compound, symmetry, case, measured, functional, remark, result
orthorhombic CoIrSi₂ (cobalt iridium silicide), Pmn2₁, -, -, DFT-PBEsol, -, average distance d_avg from Co to the 6 nearest atoms 2.378 Å
stannite-type CuZn₂InSe₄, -, "neutral Cu vacancy, vs. pure elements, 32 atoms/cell", -, DFT-PBE, doubtful: it includes the strain energy of another functional's geometry, formation energy E_f 0.05 eV
(11-20) trigonal Co-Ga-Al compound Co₂GaAl₂ surface, P3m1, thickness t = 6.0 Å, -, DFT-PBE, -, E_vac − EF 4.58 eV
orthorhombic Al₄TaNb₃O₁₆ (aluminum tantalum niobium oxide), Immm, "neutral Al vacancy (site 1 of 2), vs. pure elements, 24 atoms/cell", -, DFT-PBEsol, -, formation energy E_f 12.27 eV
tetragonal potassium chloroplatinite (K₂PtCl₄), P4/mmm, "Sb incorporated on the Pt sublattice, doped with 16.7% antimony", -, DFT-PBE, -, unit-cell edge length a 7.208 Å; unit cell dimension c 4.214 Å; average distance from the dopant site to its 4 nearest neighbors 2.661 Å; relative change in volume per atom 1.410 %
(110) cubic gallium(III) nitride surface, -, thickness t = 11.3 Å, "bulk GaN (zincblende, F-43m): band gap 3.23 eV (298 K)", PBE0@PBE, -, computed direct band gap 3.292 eV
rhombohedral Sn₂CGe, R3m, -, -, DFT-PBEsol, -, average DOS within approximately ±0.4 eV of the Fermi level 0.206 states/eV per atom
monoclinic K₂Na₂H₄Se₃S, Cm, -, -, PET-OMat-S+D3(BJ) (machine-learned potential), -, volume 21.4 Å³ per atom
(110) orthorhombic LaVN₂F₂ surface, Imma, thickness t = 10.7 Å, -, PW91, -, computed band gap 1.41 eV
ZrSn2Se6, -, sheet, -, DFT (r2SCAN), -, mean nearest-neighbor separation 2.703 Å; thickness between the outermost atoms 3.174 Å; unit-cell edge length a 3.824 Å; b lattice parameter 20.02 Å; average distance d_avg from Se to the 3 nearest atoms 2.717 Å
Al₂Si₂O₇, -, "(001) thin film, ~9 Å thick, indexed on the ordered crystal's axes, outermost Al replaced by Sc", -, DFT (LDA), -, ionization potential (IP) 3.67 eV
monoclinic TaMoSe₄ (tantalum molybdenum selenide), Cm, "two-dimensional structure, 3 layers thick", -, rVV10, -, average DOS within approximately ±0.2 eV of the Fermi level 0.619 states/eV per atom